Calculated properties

Compound  Symmetry  System  Method  Remark  Result  experiment
V2PdNi  Cmmm  -  MACE-MPA-0 (machine-learned potential)  -  shear modulus (Hill average) 86.46 GPa; Young's modulus (Hill average) 225.1 GPa; elastic constant C11 261.4 GPa; elastic constant C12 176.1 GPa; elastic constant C13 131.8 GPa; elastic constant C33 303.3 GPa  -
Ca3Sn5  Cmcm  -  HSE06  -  calculated band gap 0.00 eV  -
YScSe2  P4/mmm  -  AM05  -  density of states within about 0.4 eV of the Fermi level 0.624 states/eV per atom  -
ordered Mg2In2.5Ga0.5  -  slab model of the (001) surface, about 14 Å thick, orientation given in the ordered crystal's axes, with mercury in place of the outermost indium  r²SCAN  -  work function 3.92 eV  -
ordered TiP0.5Sb0.5  P63/mmc  substitutional Sn on the Sb site, 1-in-8 replacement  HISS  -  density of states within about 0.4 eV of the Fermi level 0.345 states/eV per atom  -
LaRuFeP2  I-4m2  (100)-oriented surface, film thickness 3.9 Å  HSE06  -  spin polarisation near the Fermi level -11.73 %; largest spin moment on one atom 2.536 μB  -
CaPd2SiP  I4mm  (100)-oriented surface, film thickness 6.2 Å  HSE06  -  calculated band gap 0.00 eV  -
Mg5Y  P4/mmm  (101)-oriented surface, film thickness 10.0 Å  PET-MAD-S 1.6 (machine-learned potential)  -  surface energy 0.91 J/m²  -
YSc2Te4  -  slab model of the (001) surface, about 13 Å thick, orientation given in the ordered crystal's axes, with sulfur in place of the outermost tellurium  HSE06  -  work function 4.36 eV  -
kawazulite (Bi2Te2Se)  -  -  HSE06+D3(BJ)  -  calculated widest gap near the Fermi level 0.497 eV; calculated gap between filled and empty levels 0.497 eV  band gap 0.3 eV
TiCoNi2Si2  P21/m  neutral Ni vacancy (4-fold site), 24-atom cell, from the pure elements  HSE06  doubtful: it includes the strain energy of another functional's geometry  formation energy 1.77 eV  -
Pt2Pd7  P-62m  (10-10)-oriented surface, film thickness 13.1 Å  GGA-PBEsol  -  density of states within about 0.2 eV of the Fermi level 2.061 states/eV per atom  -
VCo8  I4/mmm  (110)-oriented surface, film thickness 10.4 Å  PBEsol+DMFT  -  calculated band gap 0.00 eV  -
PdNiIn3  P-3m1  (11-20)-oriented surface, film thickness 8.9 Å  HISS  doubtful: it includes the strain energy of another functional's geometry  surface energy 1.05 J/m²  -
NaMg2AlSe4  I-42m  (100)-oriented surface, film thickness 9.4 Å  HSE06  -  mean distance to the nearest neighbour 2.476 Å; distance between the film's outermost nuclei 9.211 Å; shortest distance between two atoms 2.331 Å  -
Sn5CdTe3Se3  P1  -  PET-MAD-S 1.6 (machine-learned potential)  doubtful: the cell and its end members may not have kept one structure  energy of mixing from Sn5CdSe6 and Sn5CdTe6 in the C2/m structure 3.285 meV/atom  -